Computed values

formula; case; theory; remark; result
a Zn vacancy with added 2 H near the interface of amorphous HfO2 on amorphous InGaZn4O7; 2.2 Å into the amorphous InGaZn4O7 from interface 1; TASK; "one site in one model; a metastable level in HSE06; the glass itself may hold the carrier; the passivant doesn't stay bonded at the defect; the defect moves or rebonds away from this site; includes a wider rearrangement of the stack; the same calculation in HSE06 missed its lab check"; "(+3/+2) charge transition level above the VBM of amorphous InGaZn4O7 0.61 eV; (+2/0) charge transition level above the VBM of amorphous InGaZn4O7 0.26 eV"
an O vacancy near the interface of amorphous Al2O3 on amorphous InGaZn4O7; 0.2 Å into the amorphous InGaZn4O7 from interface 2, at a site bonded to 1 Al + 1 In + 1 Zn; HSE06; "one site in one model; the glass itself may hold the carrier; a lower structure may be missing; this method missed its lab check"; "(+2/0) charge transition level above the VBM of amorphous InGaZn4O7 2.40 eV; thermodynamic transition level (+2/0), energy below the conduction band minimum of amorphous InGaZn4O7 0.07 eV; (+2/0) charge transition level above the VBM of amorphous Al2O3 2.51 eV; thermodynamic transition level (+2/0), energy below the conduction band minimum of amorphous Al2O3 2.93 eV"